When a (10-1)-oriented surface of monoclinic In3 La1 S6 (P2$_{1}$/m) is calculated with r²SCAN, the ionization potential is 6.23 eV.
When a (221)-oriented surface of cubic Al4 Ge1 Pd8 Zn3 (Pm-3m) is calculated with r²SCAN, the specific surface energy is 1.38 J/m^2.